Simulation summary

Calculations on MnHg₂In₄Sn₂ [P2/m] with r2SCAN yield a magnetization M of 0.00 μ_B/atom. Calculations on ZnV₂WO₆ [R3] with r2SCAN+U yield a magnetization M of 0.00 μ_B/atom. Calculations on NaAgCu₂O₄ [P1̄] with r2SCAN+U yield a magnetization M of 0.00 μ_B/atom. Calculations on Na₂SnGeS₃ [Cm] with r2SCAN yield a magnetization M of 0.00 μ_B/atom. With r2SCAN, we obtain for CaY₃O₂N₂ [R3̄m] a magnetization M of 0.00 μ_B/atom. Calculations on Zn11Tl [I41/amd] with r2SCAN yield a magnetization M of 0.00 μ_B/atom. With PBEsol, we obtain for Li₂LaScCd₂Sb₂As₂ [P3̄m1] a magnetization M of 0.00 μ_B/atom. Calculations on HoRhGe2 [Immm] with r2SCAN (remark: 4f moments left out) yield a magnetization M of 0.00 μ_B/atom. With r2SCAN, we obtain for Li2CuAlSi2 [P-4m2] a magnetization M of 0.00 μ_B/atom. With vdW-DF3-opt2, we obtain for HgTc2O8 [P-3] a magnetization M of 0.00 μ_B/atom. With r2SCAN+rVV10, we obtain for CsAu5Ga8 [P4/mmm] a magnetization M of 0.00 μ_B/atom. With r2SCAN+rVV10, we obtain for TlGaAl2As4 [I-42m] a magnetization M of 0.00 μ_B/atom. With r2SCAN, we obtain for CoTiSe [R3m] (remark: the magnetic order is undecided) a magnetization M of 0.00 μ_B/atom. With r2SCAN, we obtain for Ni4Pt [I4/m] a magnetization M of 0.70 μ_B/atom. With r2SCAN+rVV10, we obtain for MgNiO₃ [R3̄] a magnetization M of 0.00 μ_B/atom. With HSE06+D3, we obtain for titanium dichloride oxide (TiOCl₂) [P6₃/mmc] a magnetization M of 0.00 μ_B/atom. With r2SCANh, we obtain for V₂SiO₅ [Fddd] a magnetization M of 0.00 μ_B/atom. With r2SCAN, we obtain for MoRe₃B₄ [P3m1] a magnetization M of 0.00 μ_B/atom. Calculations on Na₂Li₂SrBi₂ [R3̄m] with r2SCAN+rVV10 yield a magnetization M of 0.00 μ_B/atom. Calculations on FeCo6Si3 [P21/m] with r2SCAN yield a magnetization M of 1.01 μ_B/atom. With r2SCAN+rVV10, we obtain for trifluorosulfonium tetrafluoroborate ((SF₃)(BF₄)) [I222] a magnetization M of 0.00 μ_B/atom. Calculations on CeTh₄O₁₀ [I4/mmm] with HSE06 yield a magnetization M of 0.00 μ_B/atom. With PBEsol, we obtain for AlB2-type tantalum diboride [P6/mmm] a magnetization M of 0.00 μ_B/atom. With r2SCAN, we obtain for NaCaTi₂W₂Co₄GeAs₅ [Pm] a magnetization M of 0.00 μ_B/atom. Calculations on phosphorus(III) fluoride (PF₃) [Pnma] with HSEsol yield a magnetization M of 0.00 μ_B/atom. With HSEsol, we obtain for O2F2 [C2] a magnetization M of 0.00 μ_B/atom. Calculations on In3TaO6 [P312] with r2SCAN yield a magnetization M of 0.00 μ_B/atom. Calculations on La3IrO7 [Cmcm] with r2SCAN yield a magnetization M of 0.00 μ_B/atom. Calculations on YTh3In2 [Fmm2] with r2SCAN yield a magnetization M of 0.00 μ_B/atom. With r2SCAN, we obtain for CaGeSi4 [P-3m1] a magnetization M of 0.00 μ_B/atom. Calculations on Cs4CdGa12Bi6P4 [I-43m] with r2SCAN yield a magnetization M of 0.00 μ_B/atom. Calculations on Cu2ZnHfTe4 [P-42m] with HSE06 yield a magnetization M of 0.00 μ_B/atom.